{"formula": "ZnGa4As4S", "sg": "R3m, no. 160", "xc": "WC", "remark": "doubtful: it includes the strain energy of another functional's geometry", "formation energy per atom [eV/atom]": -0.40}
{"formula": "C10H12N2O8S2", "sg": "P-1, no. 2", "xc": "r²SCAN+D3(BJ)", "formation energy per atom [eV/atom]": -0.46}
{"formula": "Au5Zn4Al", "sg": "P4/mmm, no. 123", "xc": "PET-OMAD-S (machine-learned potential)", "formation energy per atom [eV/atom]": -0.25}
{"formula": "Pd8Al", "sg": "I4/mmm, no. 139", "xc": "mBEEF", "formation energy per atom [eV/atom]": -0.36}
{"formula": "Ga2B2NP3", "sg": "P3m1, no. 156", "xc": "PET-OMat-S (machine-learned potential)", "formation energy per atom [eV/atom]": 0.18}
{"formula": "IrSn2", "sg": "I4/mcm", "xc": "r2SCAN", "formation energy per atom [eV/atom]": -0.19}
{"formula": "Pb6SiO8", "sg": "F-43m, no. 216", "xc": "SevenNet-0 (machine-learned potential)", "formation energy per atom [eV/atom]": -1.49}
{"formula": "MnPd2Ga", "sg": "I4/mmm, no. 139", "observed": "MnPd2Ga (L21, Fm-3m): formation enthalpy -218 kJ/mol", "xc": "PBEsol", "formation energy per atom [eV/atom]": -0.45}
{"formula": "FeNi2Au", "sg": "R-3m", "xc": "optPBE-vdW", "formation energy per atom [eV/atom]": 0.11}
{"formula": "LaV2Si2C", "sg": "P4/mmm, no. 123", "xc": "vdW-DF-cx", "remark": "doubtful: it includes the strain energy of another functional's geometry", "formation energy per atom [eV/atom]": -0.67}
{"formula": "C12H16Cl2CuN4O2", "sg": "P-1, no. 2", "xc": "PBEsol", "remark": "doubtful: it includes the strain energy of another functional's geometry", "formation energy per atom [eV/atom]": -0.22}
{"formula": "ZrCo6P4", "sg": "P-6m2", "xc": "SevenNet-0 (machine-learned potential)", "formation energy per atom [eV/atom]": -0.79}